Simulation summary

## Ta3Ru4Cu intermetallic [Pmmm]
MACE-MPA-0 (machine-learned potential) results
remark: without LO-TO splitting
ω_max(Γ): 226 cm-1